DFT results

1. Pd$_2$NiZn [Fm$\bar{3}$m, cubic], silver at the palladium position (AgPd), 1 in 16: PET-OMat-S (machine-learned potential) substitution energy E$_{sub}$ 0.64 eV
2. LaIr3Ni2 [P6/mmm], Pd substituting for Ni, 1 in 12: DFT (r2SCAN) substitution energy E$_{sub}$ 0.22 eV
3. Cd$_3$Zn$_4$O$_7$ [Cm, monoclinic], manganese at the zinc position (MnZn) (site 3 of 4), 1 in 12: DFT (r2SCAN) substitution energy E$_{sub}$ -0.61 eV
4. γ-MoC [P$\bar{6}$m2, hexagonal], gallium at the molybdenum position (GaMo), 1 in 18: PET-MAD-S 1.6 (machine-learned potential) substitution energy E$_{sub}$ 3.30 eV
5. Co$_2$AsTe$_2$, tin at the arsenic position (SnAs) in a sheet, 1 in 7: mBEEF (remark: doubtful: it includes the strain energy of another functional's geometry) substitution energy E$_{sub}$ 0.77 eV
6. Ag$_3$BiTe$_4$ [C2/m, monoclinic], antimony at the tellurium position (SbTe) (next to 4 Ag and 2 Bi), 1 in 12: DFT (PBEsol) substitution energy E$_{sub}$ 0.46 eV
7. Sr$_2$Ag$_4$GaSn$_3$ [C222, orthorhombic], antimony at the tin position (SbSn) (4-fold site), 1 in 9: DFT (PBEsol) substitution energy E$_{sub}$ -0.12 eV
8. La$_2$BiTe [R$\bar{3}$m, rhombohedral], phosphorus at the tellurium position (PTe), 1 in 7: r2SCAN+SOC (remark: doubtful: it includes the strain energy of another functional's geometry) substitution energy E$_{sub}$ 0.10 eV
9. c-Zr$_3$N$_4$, tin at the zirconium position (SnZr), 1 in 12: r2SCAN+rVV10+SOC substitution energy E$_{sub}$ 5.77 eV
10. CaMg$_2$Pd$_9$ [P4/mmm, tetragonal], indium at the magnesium position (InMg), 1 in 4: DFT (PBEsol) substitution energy E$_{sub}$ 0.08 eV
11. cubic inverse perovskite Ca$_3$GeO, phosphorus at the oxygen position (PO), 1 in 8: DFT (r2SCAN) substitution energy E$_{sub}$ 6.29 eV
12. Sc$_4$Pd$_2$AuGa [R$\bar{3}$m, rhombohedral], zinc at the gallium position (ZnGa), 1 in 4: PET-MAD-S 1.6 (machine-learned potential) substitution energy E$_{sub}$ 0.50 eV
13. Pb$_5$S$_3$Se$_2$ [C2/m, monoclinic], bromine at the sulfur position (BrS) (site 1 of 2), 1 in 9: DFT (PBEsol) substitution energy E$_{sub}$ -0.06 eV
14. 4H-Ge [P6$_3$/mmc, hexagonal], substitutional ruthenium (RuGe) (site 2 of 2), 1 in 32: DFT (r2SCAN) substitution energy E$_{sub}$ 1.34 eV
15. MoRh$_3$Al$_2$ [P4/mmm, tetragonal], iron at the rhodium position (FeRh) (13-fold site), 1 in 12: DFT (r2SCAN) substitution energy E$_{sub}$ 1.31 eV
16. tetragonal Pt$_3$Al [P4/mbm, tetragonal], sodium at the aluminum position (NaAl), 1 in 8: hybrid DFT (HSE06) substitution energy E$_{sub}$ 3.32 eV